Simulation summary

| Formula | Case | Functional | Remark | Reaction energy (each species adsorbed separately) [eV] |
|---|---|---|---|---|
| the reaction Zr(CH3O)* → Zr* + CH3O* on Al-terminated D023-ZrAl3(110) | - | rev-vdW-DF2 | this method puts whole depositions too far uphill | 0.47 |
| the reaction CHCHCHCHCCH* + O* → CHCHCCHCCH* + OH* on Ir(100) | - | optB88-vdW//rev-vdW-DF2 | not checked against measurements | -0.05 |
| the reaction SiH2I2* → SiH2I* + I* on Si-terminated Mo3Si(110) precovered with 5.9 I per nm² | 1.35 nm² cell | RPBE//rev-vdW-DF2 | not checked against measurements | 2.38 |
| surface reaction HCOOH(ads) → HCO(ads) + OH(ads) on (CH₃)₃CN-covered Mo(110) (1.7 (CH₃)₃CN per nm²) | 1.75 nm² cell | optB88-vdW//rev-vdW-DF2 | not checked against measurements | -1.50 |
| O₃(ads) → O₂(ads) + O(ads) on Rh(211) with 1.7 nm⁻² of preadsorbed hexafluoroacetylacetonate | 1.78 nm² cell, hfac: hexafluoroacetylacetonate | rev-vdW-DF2 | not checked against measurements; it may split as it lands; the layer has a lower arrangement that the search missed; the search may have missed a lower arrangement of the layer | -2.63 |
| surface reaction of adsorbed Si₃H₈ with adsorbed F, giving adsorbed SiH₃SiH₂SiH₂ and HF, on Si-terminated tetragonal WSi₂(112) carrying 14.5 pre-adsorbed F per nm² | 1.24 nm² cell | rev-vdW-DF2 | not checked against measurements; the surface itself rearranges; the layer rearranges into a lower form than its reference; the layer rearranges into a higher form than its reference, and a lower one may exist; the layer has a lower arrangement that the search missed; may include a further rebuilding of the surface | 0.10 |
| reaction Hf(CH3O)(MeCp)2(CH3)* → Hf(CH3O)(MeCp)(CH3)* + (MeCp)* on Hf/N-terminated HfN(100) | - | r²SCAN+rVV10//rev-vdW-DF2 | this method puts whole depositions too far uphill | -0.96 |
| reaction Ni(tmeda)Cl2* → NiCl2* + tmeda* on Al-terminated Ni2Al3(10-11) | tmeda: tetramethylethylenediamine | optB88-vdW//rev-vdW-DF2 | this method puts whole depositions too far uphill | -0.13 |